| Compound | Space group | System | Theory | Result |
|---|---|---|---|---|
| Ba4Bi2O | I4mm | - | HSE06 | calculated direct gap E_g^dir 1.07 eV; bandgap calculated with spin–orbit coupling (SOC) 0.49 eV |
| Li2In4GaAlSb4Te4 | P-42m | (102) surface | r²SCAN+rVV10 | γ_surf 0.52 J/m2 |
| KZnAs | P63/mmc | - | r²SCAN+rVV10 | modulus of elasticity in shear 28 GPa; modulus of elasticity 67 GPa |
| Zr2Co2Ga3Al7 | I4mm | (001) surface | r2SCAN | E_ads(H) from r2SCAN -0.33 eV; E_ads(N) from r2SCAN -1.90 eV; hydrogen adsorption energy minus nitrogen adsorption energy with the r2SCAN meta-GGA functional 1.57 eV |
| orthorhombic ZnOsO4 | Cmmm, orthorhombic | - | r2SCAN | K_0 185 GPa |
| monoclinic BeGaAlGeN4 | Pc, monoclinic | - | a fit to the RPA's screening (on r²SCAN's bands) | range-separation parameter 1.42 Å⁻¹ |
| triclinic SbB7O12 | P-1, triclinic | - | r2SCAN | modulus of elasticity in shear 15 GPa; modulus of elasticity 38 GPa |
| Zn2Ta2O7 | C2/m | - | r²SCANh | calculated band gap E_g 4.88 eV |